| Formula | Space group | System | Theory | Remark | Result |
|---|---|---|---|---|---|
| W3Mo2S5Se5 | No. 8 | neutral sulfur vacancy defect (VS) (site 1 of 5), 30 atoms per supercell, pure elements as reference | rVV10 | - | E_f 3.10 eV |
| MgZrPd2 | - | slab model of the (110) surface, ~9 Å thick | PBEsol | - | electron work function 3.98 eV |
| BeHg3Te2S2 | No. 38 | - | PET-OMat-S (machine-learned potential) | doubtful: the cell and its end members may not have kept one structure | alloy formation enthalpy from the Amm2 parent compounds BeHg3Te4 and BeHg3S4 47.34 meV/atom |
| Cd2In2O5 | No. 160 | - | vdW-DF2 | doubtful: it includes the strain energy of another functional's geometry | ΔHf -1.43 eV atom⁻¹ |
| SnSi2 | Pm | - | PBEsol | - | calculated energy separation between the highest filled and lowest empty states 0.156 eV |
| Ir8Ni | I4/mmm | (100) surface, 8.1 Å film | N12 | - | electron work function 4.59 eV |
| Au3In5Sn | - | slab model of the (010) surface, roughly 14 Å in thickness, corresponding to a {110} face of the cubic parent | r2SCAN | - | average DOS within approximately ±0.2 eV of the Fermi level 0.384 states/eV per atom |
| RuB2 | No. 59 | copper substituting for ruthenium (CuRu), substituted fraction x = 1/8 | GAM | - | average DOS within approximately ±0.4 eV of the Fermi level 0.307 states/eV per atom |